formula, space group, functional, (ρλ)_max (worst transport axis) [×10⁻¹⁶ Ω m²]
ZrPt5Sb, P4/mmm, r²SCAN, 26.1
CuPt6Zn10, P-31m, r²SCAN, 13.4
HfTiInC, P-3m1, r²SCAN, 83.9
B4MgMn, P6/mmm, r²SCAN, 77.7